| Compound | Space group | Functional | Result |
|---|---|---|---|
| trigonal Ba2 Sr1 Te3 | P-3m1, no. 164 | r2SCAN+rVV10 shifted to the HSE06 gap | calculated onset above band gap 0.54 eV; onset of direct absorption at 10 per μm 2.99 eV; direct absorption at 589 nm 0.00 per μm; efficiency of an ideal solar cell 0.5 μm thick by direct absorption 5.1 % |
| tetragonal Ga2 Nb2 Sc1 | P4/mbm, no. 127 | r²SCAN | reflectance (450 nm) 45 %; reflectance (550 nm) 45 %; reflectance (633 nm) 46 %; reflectance (650 nm) 47 % |
| Ba2ZnGa4Al3 | P-4m2 | r²SCAN | bulk modulus 54 GPa |
| triclinic Na2 O7 P2 Yb1 | P-1, no. 2 | r²SCAN | mean Bader charge (Na) 0.90 e; mean Bader charge (Yb) 1.71 e; mean Bader charge (P) 3.85 e; mean Bader charge (O) -1.60 e |
| cubic Os1 Sb1 Ta1 | F-43m, no. 216 | r²SCAN | elastic constant (C11) 312 GPa; elastic constant (C12) 152 GPa; elastic constant (C44) 86.6 GPa |
| triclinic C22H20Ag2F6N4O6S2 | P-1, no. 2 | r2SCAN+rVV10 | bulk modulus 17 GPa |
| monoclinic Ag1 Ca4 Cu1 | C2/c, no. 15 | r²SCAN | plasma frequency 3.09 eV; rms Fermi velocity 4.02 ×10⁵ m/s; resistivity times mean free path 22.7 ×10⁻¹⁶ Ω m²; lowest plasma frequency 2.70 eV; highest plasma frequency 3.52 eV; resistivity times mean free path along best axis 18.2 ×10⁻¹⁶ Ω m² |
| tetragonal Ge1 Na2 O5 Sn1 | P4/nmm, no. 129 | r²SCAN | distance to the next valence band 0.00 eV |
| CuScOTe | P4/nmm | HSE | calculated band gap 1.25 eV |
| hexagonal Ge1 Pt1 Sc1 | P6_3mc, no. 186 | r²SCAN | colour CIELAB (L*) 73; colour CIELAB (a*) -3; colour CIELAB (b*) -2; colour CIELAB (C*) 4 |
| PbCu4(AsO4)3 | P-1 | r²SCAN | magnetic moment 0.10 μB/atom |
| monoclinic C12H10N2O | Pc, no. 7 | r2SCAN+rVV10 shifted to the HSE06 gap | onset of direct absorption at 1 per μm 3.57 eV; calculated onset above band gap 0.01 eV; onset of direct absorption at 10 per μm 3.74 eV; direct absorption at 589 nm 0.00 per μm; efficiency of an ideal solar cell 0.5 μm thick by direct absorption 1.0 % |